* unsupported (100) nanosheet comprising 6 cationic layers of antipolar Pbca-HfO2, Miller indices referred to a 10.0 × 5.2 × 5.0 Å cell, 2 HCl adsorbed per 26 Å² surface cell on each side: r2SCAN+rVV10 (remark: not checked against measurements; the bare film is only metastable; sensitive to the arrangement of H) change in ionization potential relative to the bare film (from the bulk VBM, averaged over both surfaces) 0.90 eV